{"compound": "Ta_5 adsorbed on a 2D h-BN monolayer", "system": "lowest flat-lying form", "method": "r²SCAN+rVV10", "shortest Ta-Ta distance within the cluster [Å]": 2.46, "shortest distance to a surface N atom [Å]": 2.17, "net Bader charge on the cluster [e]": 1.75, "net Hirshfeld spin moment on the cluster [μB]": 1.0, "adhesion energy against the free cluster frozen in this shape (positive if bound) [eV]": 4.76}
{"compound": "Ta_4 on hydroxylated α-Al2O3(0001) (15.3 bridging OH nm⁻²)", "system": "lowest flat-lying form", "method": "r²SCAN+rVV10", "remark": "the flat form isn't level", "shortest Ta-Ta distance within the cluster [Å]": 2.39, "shortest distance to a surface O atom [Å]": 2.17, "net Bader charge on the cluster [e]": 0.39, "net Hirshfeld spin moment on the cluster [μB]": 0.0, "adhesion energy against the free cluster frozen in this shape (positive if bound) [eV]": 3.29}
{"compound": "6-atom Ta cluster on CH3-terminated Si(111), with one CH3 per top-layer Si atom", "system": "lowest heaped or upright form", "method": "r²SCAN+rVV10", "shortest Ta-Ta distance within the cluster [Å]": 2.52, "shortest distance to a surface H atom [Å]": 2.19, "net Bader charge on the cluster [e]": 0.32, "net Hirshfeld spin moment on the cluster [μB]": 1.8, "adhesion energy against the free cluster frozen in this shape (positive if bound) [eV]": 1.13}
{"compound": "a 6-atom Ta cluster on bare θ-TaN(0001), ending in Ta", "system": "lowest flat-lying form", "method": "DFT (PBEsol)", "shortest Ta-Ta distance within the cluster [Å]": 2.58, "shortest distance to a surface Ta atom [Å]": 2.65, "net Bader charge on the cluster [e]": -0.69, "net Hirshfeld spin moment on the cluster [μB]": 0.0, "adhesion energy against the free cluster frozen in this shape (positive if bound) [eV]": 24.20}